First-principles data

Task: estimate the DFT (PBE) result for a slab model of the (110) surface of VFe (around 10 angstroms thick, outermost vanadium swapped out for titanium) (remark: doubtful).
Answer: net magnetic moment μ 0.09 Bohr magnetons per atom

Task: estimate the r2SCAN meta-GGA result for monoclinic Fe₃CoPdNi(010) (space group Cm, monoclinic) (d_slab = 5.4 Å).
Answer: density of electronic states g(E) within roughly 0.2 eV on either side of the Fermi level 0.790 states/eV per atom, spin polarization P close to the Fermi level -68.50 % and largest atomic spin magnetic moment 3.197 μB

Task: estimate the PBE+D3(BJ) result for an atomically thin sheet of rhombohedral BiInSe₂Te (space group R3m, rhombohedral) (3 layers thick).
Answer: energy of cleavage 0.41 J/m2

Q: What does DFT-LDA give for a slab model of the (100) surface of AgAl₃ (approx. thickness: 10 Å, orientation: {111} (parent cubic basis), substitution: Mg for outermost Al) (remark: doubtful)?
A: The density of electronic states g(E) within roughly 0.2 eV on either side of the Fermi level is 0.343 states/eV per atom.

Q: What does r2SCAN meta-GGA give for rhombohedral MnO (space group R3̄m, rhombohedral)?
A: The largest atomic spin magnetic moment is 4.173 μB.
Experiment gives it an ordered moment of 4.7 μB (NaCl type, rhombohedrally distorted, for Mn).

Task: estimate the PET-OMat-S (machine-learned potential) result for orthorhombic FeB(001) (space group Cmcm, orthorhombic) (d_slab = 8.9 Å).
Answer: surface energy 3.03 J/m2

Q: What does PBE+D3(BJ) give for NbMoS4 (space group P-6m2)?
A: The density of electronic states g(E) within roughly 0.4 eV on either side of the Fermi level is 0.359 states/eV per atom.

Q: What does DFT (PBE) give for monoclinic PtCu₂(100) (space group C2/m, monoclinic) (d_slab = 7.9 Å)?
A: The average nearest-neighbor distance ⟨dNN⟩ is 2.560 Å, the separation of the film's two opposite outermost atomic planes is 6.500 Å and the shortest interatomic distance d_min is 2.543 Å.

Task: estimate the PET-OMat-S (machine-learned potential) result for trigonal TiCrSb₂ (space group P3̄m1, trigonal).
Answer: single-crystal elastic constant C44 82.63 GPa, VRH Poisson's ratio 0.274, longitudinal wave velocity of the polycrystalline aggregate 4.439 km s⁻¹, vt (polycrystal) 2.477 km s⁻¹ and ΘD (elastic) 296.3 K

Task: estimate the r2SCAN meta-GGA result for cubic LuSc₃S₄ (space group Pm3̄m, cubic).
Answer: density of electronic states g(E) within roughly 0.4 eV on either side of the Fermi level 0.488 states/eV per atom, highest phonon frequency at q = 0 for the cell used in the calculation 329.5 cm-1 and mixing energy relative to ScS and LuS in the Fm3̄m structure 2.831 meV per atom

Task: estimate the DFT (PBE) result for trigonal In₂CS(112̄0) (space group P3m1, trigonal) (d_slab = 5.7 Å).
Answer: surface energy 0.81 J/m2

Q: What does r2SCAN meta-GGA give for an atomically thin sheet of VF₄?
A: The IP is 8.12 eV.

Q: What does rev-vdW-DF2 give for an atomically thin sheet of orthorhombic SnMgO₂ (space group Aem2, orthorhombic) (1-layer)?
A: The energy of cleavage is 0.42 J/m2.

Q: What does EAM (force field) give for Cu(001) (d_slab = 5.4 Å)?
A: The surface energy is 1.29 J/m2.
As measured, Cu (Fm-3m) has a mean surface energy of 1.67 J/m² (near melting point).

Task: estimate the DFT (PBEsol) result for Pb on the Cu site (PbCu) in rhombohedral K₅CuSb₂ (space group R3̄m, rhombohedral) (14.3% Pb-doped, at a (0001) biaxial strain of +1.2% (ordered structure's axes)).
Answer: a-axis lattice constant 5.961 Å, unit cell dimension c 27.89 Å, average nearest-neighbor distance at the 2-coordinate dopant site 2.944 Å and change in average atomic volume 0.304 %

Q: What does DFT (PBE) give for Mg10InAs (space group Amm2)?
A: The density of electronic states g(E) within roughly 0.4 eV on either side of the Fermi level is 0.352 states/eV per atom.

Q: What does DFT (PBE) give for the neutral Sc vacancy (VSc) (site 1 of 2) in tetragonal Sc₃InN₄ (space group I4/mmm, tetragonal) (calculated in a cell of 32 atoms)?
A: The mean radial displacement of the defect's first coordination shell (positive outward) is 0.140 Å and the largest displacement of a host atom is 0.172 Å.

Q: What does PBE+D3(BJ) give for a sheet of MoSeTe (space group P21/m) (2 layers)?
A: The energy of cleavage is 0.56 J/m2.

Q: What does DFT (PBE) give for the (11-20) surface of L11 NiCu (space group R-3m) (5.0 Å film)?
A: The average nearest-neighbor distance ⟨dNN⟩ is 2.432 Å, the separation of the film's two opposite outermost atomic planes is 3.724 Å and the shortest interatomic distance d_min is 2.410 Å.

Task: estimate the DFT (PBE) result for cubic VPtSi(110) (space group F4̄3m, cubic) (d_slab = 8.2 Å).
Answer: net magnetic moment μ 0.33 Bohr magnetons per atom

Q: What does DFT (PBE) give for hexagonal Pd₂SeTe (space group P6̄m2, hexagonal)?
A: The density of electronic states g(E) within roughly 0.2 eV on either side of the Fermi level is 0.557 states/eV per atom and the average Fermi velocity is 4.942 10⁵ m/s.

Task: estimate the r2SCAN meta-GGA result for the neutral Cs vacancy (VCs) (site 2 of 2) in orthorhombic Cs₂Rb₂Cl₃Br (space group Pmm2, orthorhombic) (32-atom supercell at +0.8% (100) epitaxial strain ({110} in tetragonal indexing), pure-element chemical potentials) (remark: doubtful: it includes the strain energy of another functional's geometry).
Answer: formation energy E_f 4.99 eV

Q: What does SCAN give for tetragonal PbSnSe₂(100) (space group P4/nmm, tetragonal) (d_slab = 8.7 Å)?
A: The calculated Eg^dir is 1.060 eV.

Q: What does DFT-LDA give for Pd5PtGe3 (space group Amm2)?
A: The mass density is 12.04 g cm⁻³, the average nearest-neighbor distance ⟨dNN⟩ is 2.495 Å, the a-axis lattice constant is 3.406 Å, the unit-cell parameter b is 11.48 Å, the unit cell dimension c is 6.665 Å and the avg. distance from Pd to its 4 NNs is 2.540 Å.

Task: estimate the DFT-LDA result for a sheet of Al3Se2S.
Answer: IP 6.01 eV

Q: What does PBE+D3(BJ) give for As on the Se site (AsSe) (site 2 of 3) in trigonal SnPt₂Se₆ (space group P3̄m1, trigonal) (1 in every 24 substituted)?
A: The density of electronic states g(E) within roughly 0.4 eV on either side of the Fermi level is 0.212 states/eV per atom.

Q: What does DFT (PBEsol) give for the neutral As vacancy (VAs) (site 2 of 2) in monoclinic Al₅P₃As₂ (space group Cm, monoclinic) (supercell size: 30 atoms, reference: pure elements)?
A: The formation energy E_f is 3.59 eV.

Task: estimate the r2SCAN meta-GGA result for the (110) surface of PtCuO2 (space group Pmna) (4.9 Å film).
Answer: density of electronic states g(E) within roughly 0.2 eV on either side of the Fermi level 0.591 states/eV per atom

Task: estimate the DFT (PBEsol) result for monoclinic HfZrTiN₃ (space group C2, monoclinic).
Answer: a-axis lattice constant 5.432 Å, unit-cell parameter b 9.402 Å and unit cell dimension c 3.137 Å

Task: estimate the DFT (PBE) result for hexagonal Zr₅TiO₆ (space group P6̄, hexagonal).
Answer: V/N 12.6 Å^3/atom

Q: What does r2SCAN meta-GGA give for monoclinic HfTiO₄(100) (space group C2/m, monoclinic) (d_slab = 18.1 Å)?
A: The IP is 7.43 eV.

Task: estimate the SCAN result for rock-salt SnTe(001) (d_slab = 12.8 Å).
Answer: electron affinity (EA) 3.67 eV
When SnTe (cubic, Fm-3m) is measured, the electron affinity is 4.5 eV (298 K).